Computed values

Formula  Space group  Case  Theory  Result  measured
LaTaO4  P-4m2  -  LDA  calculated VBM–CBM gap 2.2 eV  -
Ba4NbV6O16  I-43m, cubic  -  r2SCAN  calculated lowest unoccupied minus highest occupied band energy on the Brillouin-zone sampling grid (can exceed the band gap, 0 if smaller than 0.1 eV) 0.00 eV  -
tungsten disulphide  P6_3/mmc, hexagonal  under biaxial strain of +1.2% in the (0001) plane  PBE0@PBE  calculated VBM–CBM gap 2.0 eV  unstrained WS2 (layer-type, P63/mmc): band gap 1.35 eV
calcite-type ferrous carbonate  -  -  r2SCAN  maximum spin magnetic moment on a single atom 3.677 Bohr magnetons  ordered moment 5 μB (calcite type, for Fe, neutron diffraction)
InPS4  I-4, tetragonal  -  PET-OMAD-S+D3(BJ) (machine-learned potential)  ΔH_f -0.5 eV per atom  -
CrSi2  Fm-3m  -  r2SCAN+rVV10  calculated VBM–CBM gap 0.0 eV  CrSi2 (P6222): band gap 0.3 eV (approximate value)
GeAs2S2Te2  Cm, monoclinic  under an applied pressure of 4 GPa  PET-OMat-S (machine-learned potential)  V/N 24 Å^3/atom  -
ruthenium(IV) oxide  -  freestanding sheet  r2SCAN  mean NN distance 1.991 angstrom; vertical distance between the top and bottom atoms 1.796 angstrom; lattice parameter a 3.078 angstrom; Ru-site bond length averaged over the 6 nearest neighbours 1.991 angstrom  -
1T-titanium diselenide  -  -2.4% equibiaxial strain in (0001), other strain components zero  LDA  frequency of the lowest Γ-point optical mode (negative values denote imaginary frequencies) 146.5 cm⁻¹  -
TaAlW5Mo  R3m, rhombohedral  -  PBEsol  calculated VBM–CBM gap 0.0 eV  -
ZrSnS3Se  P3m1, trigonal  -  PBE+D3(BJ)  ΔH_f -1.0 eV per atom  -
SrNiPO5  C2, monoclinic  -  PBE+U  maximum spin magnetic moment on a single atom 2.010 Bohr magnetons  -